When Ag1 In2 Li1 Se4 in Pmn2_1, #31 is calculated with HSE06 hybrid DFT, the calculated least direct gap is 1.60 eV.
We ran r2SCAN meta-GGA on MgIn2S4 in Fd-3m (no spin) and found that its calculated least direct gap is 2.21 eV.
We ran PBE0 on BaSc2F8 in C2 and found that its calculated least direct gap is 9.73 eV, its density is 3.77 g/cm³ and its energy above competing phases is 26 meV/atom.
When RbRuBrF5 in Amm2 is calculated with r²SCAN+rVV10, the calculated least direct gap is 1.42 eV.
When Au3 Bi4 La3 in I-43d, #220 is calculated with HSE06 hybrid DFT, the calculated least direct gap is 0.77 eV.
When cubic perovskite CsCdF3 in Pm-3m is calculated with HSE06 hybrid DFT, the calculated least direct gap is 6.83 eV.
When Cu1 O2 Pb1 in Imma, #74 is calculated with r²SCAN+rVV10, the calculated least direct gap is 1.16 eV.
We ran HSE06+D3 on Li2Hg2S3 in I213 and found that its calculated least direct gap is 2.25 eV, its density is 5.03 g/cm³ and its energy above competing phases is 145 meV/atom.
When Ac1 F2 Li1 Te1 in R-3m, #166 is calculated with HSE06 hybrid DFT, the calculated least direct gap is 3.98 eV, the density is 6.51 g/cm³ and the energy above competing phases is 19 meV/atom.
When α-AgSbS2 in C2/c, #15 is calculated with HSE06 hybrid DFT, the calculated least direct gap is 2.18 eV. As measured, it has a band gap of 1.7 eV (miargyrite).
We ran r²SCAN+D4 on Br2 Cl5 Si3 in P-1, #2 and found that its calculated least direct gap is 2.35 eV.
We ran r²SCAN+U on Cu4Co5O9 in P1 and found that its calculated least direct gap is 0.45 eV.